Calculated properties

Task: estimate the r2SCAN+rVV10 result for C10H21NO7 [P2_1, no. 4].
Answer: d_NN(H–O) 0.98 Å, d_NN(H–N) 1.01 Å, d_NN(C–H) 1.09 Å and d_NN(C–O) 1.24 Å

Task: estimate the r²SCAN result for Pt8ZnAl2 [C2/m, no. 12].
Answer: d_NN(Pt–Al) 2.53 Å and d_NN(Pt–Zn) 2.57 Å

Task: estimate the r2SCAN+rVV10 result for Ba4BiAsO [Cmcm, no. 63].
Answer: d_NN(Ba–O) 2.61 Å, d_NN(Ba–As) 3.29 Å and d_NN(Ba–Bi) 3.51 Å

Q: What does r2SCAN+U give for ludwigite-type Ni2AlO2(BO3)?
A: The d_NN(B–O) is 1.37 Å, the d_NN(Al–O) is 1.87 Å and the d_NN(Ni–O) is 1.98 Å.

Task: estimate the r²SCAN result for Hf3Re2Tl [P4/mmm, no. 123].
Answer: d_NN(Hf–Re) 2.78 Å and d_NN(Hf–Tl) 3.09 Å

Q: What does r²SCAN give for V2WRu [Fm-3m, no. 225]?
A: The d_NN(V–Ru) is 2.62 Å and the d_NN(V–W) is 2.62 Å.

Q: What does r2SCAN+rVV10 give for RbHoMgCl6 [P-31c, no. 163]?
A: The d_NN(Mg–Cl) is 2.51 Å, the d_NN(Ho–Cl) is 2.62 Å and the d_NN(Rb–Cl) is 3.24 Å.

Q: What does r2SCAN+U give for Sr5Ca3Mn5Ti3O24 [P1, no. 1]?
A: The d_NN(Mn–O) is 1.87 Å, the d_NN(Ti–O) is 1.91 Å, the d_NN(Ca–O) is 2.41 Å and the d_NN(Sr–O) is 2.48 Å.

Task: estimate the r²SCAN result for MgGaF6 [Fm-3m, no. 225].
Answer: d_NN(Ga–F) 1.88 Å and d_NN(Mg–F) 1.96 Å

Task: estimate the r²SCAN result for TaRuRhAl [F-43m, no. 216].
Answer: d_NN(Ru–Al) 2.67 Å, d_NN(Ta–Rh) 2.67 Å and d_NN(Ta–Ru) 2.67 Å

Task: estimate the r²SCAN result for BaCaLa2Rh [P4/mmm, no. 123].
Answer: d_NN(La–Rh) 2.82 Å, d_NN(Ca–Rh) 3.04 Å and d_NN(Ba–Ca) 3.98 Å

Task: estimate the r²SCAN result for Ba2RhPt3In4 [P-4m2, no. 115].
Answer: d_NN(Pt–In) 2.69 Å, d_NN(Rh–In) 2.69 Å and d_NN(Ba–Rh) 3.50 Å

Q: What does r²SCAN give for Ra2AcBiO6 [R-3]?
A: The d_NN(Bi–O) is 2.12 Å, the d_NN(Ac–O) is 2.44 Å and the d_NN(Ra–O) is 2.85 Å.

Task: estimate the r²SCAN result for CaMgNp2O8 [Cmmm, no. 65].
Answer: d_NN(Np–O) 1.92 Å, d_NN(Mg–O) 2.14 Å and d_NN(Ca–O) 2.25 Å

Task: estimate the r²SCAN result for erbium monosilicide [Cmcm, no. 63].
Answer: smallest silicon–silicon separation d_min 2.48 Å and d_NN(Er–Si) 2.91 Å

Q: What does r²SCAN give for Y3Al2 [I4/mcm]?
A: The smallest aluminum–aluminum separation d_min is 2.76 Å and the d_NN(Y–Al) is 2.97 Å.

Q: What does r²SCAN give for Mg2ZrIr2 [Cmmm, no. 65]?
A: The d_NN(Mg–Ir) is 2.74 Å and the d_NN(Zr–Ir) is 2.78 Å.

Task: estimate the r²SCAN result for ordered Zr0.5Ti1.5As [I4mm, no. 107].
Answer: smallest titanium–titanium separation d_min 2.64 Å, d_NN(Ti–As) 2.67 Å and d_NN(Zr–As) 2.71 Å

Q: What does r²SCAN give for Ca2PbCuF8 [P-1, no. 2]?
A: The d_NN(Cu–F) is 1.88 Å, the d_NN(Ca–F) is 2.25 Å and the d_NN(Pb–F) is 2.41 Å.

Task: estimate the r²SCAN result for SrCaZnN2 [I4mm, no. 107].
Answer: d_NN(Zn–N) 1.82 Å, d_NN(Ca–N) 2.41 Å and d_NN(Sr–N) 2.50 Å

Task: estimate the r2SCAN+rVV10 result for Au2P2S6 [C2/m].
Answer: d_NN(P–S) 1.99 Å and d_NN(Au–S) 2.48 Å

Task: estimate the r2SCAN+U result for Cs2RbTiF6 [P-1, no. 2].
Answer: d_NN(Ti–F) 1.94 Å, d_NN(Rb–F) 2.68 Å and d_NN(Cs–F) 3.13 Å

Task: estimate the r²SCAN result for ScNiIrSi2 [I-4m2, no. 119].
Answer: smallest silicon–silicon separation d_min 2.31 Å, d_NN(Ir–Si) 2.33 Å, d_NN(Ni–Si) 2.33 Å and d_NN(Sc–Si) 2.96 Å

Q: What does r2SCAN+rVV10 give for C2H8NCl [P2_1/m, no. 11]?
A: The d_NN(H–N) is 1.03 Å, the d_NN(C–H) is 1.09 Å and the d_NN(H–Cl) is 2.15 Å.

Q: What does r²SCAN give for La20Cr8C12Te7 [Fm-3m]?
A: The d_NN(Cr–C) is 1.96 Å, the d_NN(La–C) is 2.52 Å and the d_NN(La–Te) is 3.39 Å.

Task: estimate the r²SCAN result for Pd7Cu3 [C2/m, no. 12].
Answer: d_NN(Pd–Cu) 2.66 Å and smallest palladium–palladium separation d_min 2.68 Å

Task: estimate the r²SCAN result for BaCuBe2F8 [C2/m, no. 12].
Answer: d_NN(Be–F) 1.54 Å, d_NN(Cu–F) 1.86 Å and d_NN(Ba–F) 2.65 Å

Task: estimate the r2SCAN+rVV10 result for Ba8Pd3Au [R-3m, no. 166].
Answer: d_NN(Ba–Pd) 3.15 Å and d_NN(Ba–Au) 3.23 Å

Q: What does r²SCAN give for Zr2TiPd4As4 [Pm, no. 6]?
A: The d_NN(Pd–As) is 2.47 Å, the d_NN(Zr–As) is 2.65 Å and the d_NN(Ti–As) is 2.70 Å.

Task: estimate the r²SCAN result for Sc2MnAl3 [R-3m, no. 166].
Answer: d_NN(Mn–Al) 2.64 Å and d_NN(Sc–Al) 3.06 Å

Task: estimate the r²SCAN result for PtCu5 [C2/m, no. 12].
Answer: smallest copper–copper separation d_min 2.52 Å and d_NN(Pt–Cu) 2.58 Å

Task: estimate the r²SCAN result for La5Zn2Ge [I4/mcm, no. 140].
Answer: smallest zinc–zinc separation d_min 2.58 Å, d_NN(La–Zn) 3.15 Å and d_NN(La–Ge) 3.27 Å